DFT results

Q: What does HSE give for ordered Mg0.2Cd0.8S0.2Se0.8 in Imm2?
A: The calculated min. direct gap is 1.931 eV.

Q: What does GGA-PBEsol give for YAl3N4 in P3m1?
A: The electron band mass is 0.31 mₑ.

Q: What does SevenNet-0 (machine-learned potential) give for strontium chromium lead oxide (Sr2CrPbO6) in Fm-3m?
A: The lowest ω_opt(Γ) (< 0 if imaginary) is -177.7 cm⁻¹.

Task: estimate the Tersoff (force field) result for 2H-Si0.5Ge0.5.
Answer: structural energy difference relative to the Pmma form 1.29 meV/atom

As measured, SnTe (Fm-3m) has a band gap of 0.3 eV (rock-salt, 0 K, direct).
Task: estimate the r²SCAN result for rocksalt SnTe in Fm-3m (remark: doubtful: the gap is so narrow that the bands may be crossed or inverted).
Answer: calculated band gap 0.13 eV

Q: What does r²SCAN give for ordered Na0.5Li0.5BiO3 in Cmmm (remark: doubtful: it includes the strain energy of another functional's geometry)?
A: The E_f is -1.18 eV per atom.

Task: estimate the DFT-LDA result for Sc2SeTe2 in R3m.
Answer: volume 26.2 Å³/atom

Q: What does HSE06@PBE give for ZnSn3O4 in P4mm?
A: The calculated band gap is 1.73 eV.

Q: What does r²SCAN give for Au9HgSn2 intermetallic in C2 (+2% biaxial strain in the (001) plane)?
A: The longest Sn bond length in the first coordination shell is 3.314 Å and the out-of-plane strain ε_⊥ for the (001) orientation is -2.488 %.

Task: estimate the GGA-PBE result for gold zinc tin sulfide (Au2ZnSnS4) in I-42m.
Answer: volume 23.8 Å³/atom

Task: estimate the r²SCAN result for CaSc2Sn2 in P4mm.
Answer: electron band mass 0.54 mₑ

Task: estimate the PET-OMat-S (machine-learned potential) result for Ti2CoCu intermetallic in P4mm (remark: without LO-TO splitting).
Answer: top zone-centre optical mode 292 cm⁻¹